Computed values

Zr3SnN (#63); r2SCAN; average atomic basin volume of zirconium from Bader analysis: 16.4 Å3; average atomic basin volume of tin from Bader analysis: 30.0 Å3; average atomic basin volume of nitrogen from Bader analysis: 12.8 Å3
V5NiPd4 (#123); r2SCAN; d ln μ/d ln V of the magnetic moment μ: 4.23; bulk modulus: 165 GPa
BaAuCrTe3 (P21/m); r²SCAN+rVV10; V/N: 29 Å^3/atom
Ag4Al3 (#71); r2SCAN; bulk modulus B_0: 106 GPa
CuIn5 (I4/mcm); r2SCAN; V/N: 23 Å^3/atom
Mg6Ga2N (#225); r2SCAN; principal EFG component V_zz at the Mg site: -2.08 ×10²¹ V/m²; quadrupole asymmetry parameter for magnesium: 0.00; Mg quadrupolar coupling constant C_Q (absolute value): 10.0 MHz; highest zero-field quadrupole resonance frequency of the Mg nuclei: 3.00 MHz; principal EFG component V_zz at the Ga site: 0.00 ×10²¹ V/m²; principal EFG component V_zz at the N site: 0.00 ×10²¹ V/m²
Rb3KF6 (#12); r2SCAN; electron effective mass: 13.00 m0
SrNiP (#198); r2SCAN; mean net atomic charge of Sr from Bader analysis: 1.35 e; mean net atomic charge of Ni from Bader analysis: -0.25 e; mean net atomic charge of P from Bader analysis: -1.10 e
Al2Sn2S5 (#33); r2SCAN; VB1–VB2 splitting: 0.01 eV
La2MgMnO6 (#12); r²SCAN+U; largest on-site spin moment (sphere-integrated): 2.57 μ_B
CrVO3 (#2); HSE06; computed E_g^dir: 2.63 eV
ZrPdAu2 (#59); r2SCAN; Fermi-level DOS including spin-orbit effects: 0.45 per eV per atom
Pd12Pt5Ag (#12); r2SCAN; palladium 4d occupation number per atom: 9.2; band center ε_4d − E_F of occupied Pd states: -2.64 eV; platinum 5d occupation number per atom: 8.9; band center ε_5d − E_F of occupied Pt states: -3.00 eV; silver 4d occupation number per atom: 9.8; band center ε_4d − E_F of occupied Ag states: -4.25 eV
Ag2PbHgCl6 (#146); r²SCAN+rVV10; effective mass of conduction electrons within the a–b plane: 1.8 m0; m_e* along c: 1.3 m0
LaGaPoO6 (P-31c); HSE06; computed E_g^dir: 3.57 eV; computed fundamental gap including spin–orbit effects: 3.47 eV; computed minimum vertical band gap in the presence of SOC: 3.58 eV
Nb3Co2Si (Fd-3m); r²SCAN+SOC; spin part of the magnetisation: 0.32 T
PtInSn (#216); r2SCAN; tin 5s occupation number per atom: 1.4; band center ε_5s − E_F of occupied Sn states: -7.53 eV; tin 5p occupation number per atom: 2.5; band center ε_5p − E_F of occupied Sn states: -3.67 eV
Sc4Pt5Zn (#123); r2SCAN; V/N: 17 Å^3/atom
Pd6AlSn (P4/mmm); r2SCAN; mean net atomic charge of Pd from Bader analysis: -0.44 e; mean net atomic charge of Al from Bader analysis: 1.74 e; mean net atomic charge of Sn from Bader analysis: 0.87 e
CuAuSn2 (#164); r2SCAN; modulus of elasticity in shear: 33.1 GPa; E: 88.4 GPa; ν: 0.33; crystal density: 10 g/cm3; bulk modulus: 88.7 GPa; elastic anisotropy (universal index): 1.0
Ge4TeSe3 (Pmn21); r²SCAN+rVV10 shifted to the HSE06 gap; computed optical absorption onset relative to E_g: 0.10 eV; direct absorption onset at α = 10 μm⁻¹: 1.22 eV; direct optical absorption coefficient α at λ = 589 nm: 97 per μm; ideal PCE at 0.5 μm absorber thickness (direct transitions only): 27.1 %
YMg3Ni7Rh (R3m); r2SCAN; minimum Ni–Ni interatomic distance: 2.39 Å; nearest-neighbour bond length d(Ni–Rh): 2.53 Å; nearest-neighbour bond length d(Mg–Ni): 2.75 Å; nearest-neighbour bond length d(Y–Rh): 2.85 Å
SrCa2SiO (P4/mmm); r2SCAN; stiffness coefficient c11: 125 GPa; stiffness coefficient c12: 34.9 GPa; stiffness coefficient c13: 21.8 GPa; stiffness coefficient c33: 139 GPa; stiffness coefficient c44: 43.4 GPa; stiffness coefficient c66: 60.6 GPa
C30H10Eu4O26 (#2); r²SCAN+rVV10; electron effective mass at 3° from the a axis: 11 m0
Sr4Ag2Ga (#166); r2SCAN; absorption cross section per unit volume of a small sphere in water from 400 to 700 nm: 44 μm²/μm³; absorption cross section per unit volume of a small sphere in water from 700 to 1350 nm: 5.4 μm²/μm³
Y3ScAu4 (P4/mmm); r2SCAN; ΔE_f: -0.9 eV atom⁻¹
Zr2Ni6Al (P-3m1); r2SCAN; mean net atomic charge of Zr from Bader analysis: 1.64 e; mean net atomic charge of Ni from Bader analysis: -0.84 e; mean net atomic charge of Al from Bader analysis: 1.75 e
WNi4Cu (#12); r2SCAN; plasma frequency: 3.48 eV; root-mean-square Fermi velocity: 2.52 ×10⁵ m/s; ρ_0 × λ: 11.6 ×10⁻¹⁶ Ω m²; min. plasma freq.: 3.18 eV; largest principal value of ω_p: 3.65 eV; best-axis ρλ: 10.4 ×10⁻¹⁶ Ω m²
RbNiPaSe3 (Cmcm); HSE06; computed band-gap energy: 1.4 eV
Sr2PtTiO6 (#14); r2SCAN; computed E_g^dir: 1.44 eV; computed fundamental gap including spin–orbit effects: 1.33 eV
In4IBrCl2 (#10); HSE06; computed band-gap energy: 1.3 eV
Sr3Fe2MoO9 (#164); r²SCAN+U; average atomic basin volume of strontium from Bader analysis: 15.9 Å3; average atomic basin volume of iron from Bader analysis: 7.3 Å3; average atomic basin volume of molybdenum from Bader analysis: 8.1 Å3; average atomic basin volume of oxygen from Bader analysis: 12.7 Å3